Calculated properties

Formula	Space group	Theory	Average of the 9 shortest interatomic distances from the Lu site [angstrom]
Y3LuSi6N8O6	Cm	DFT (PBEsol)	2.509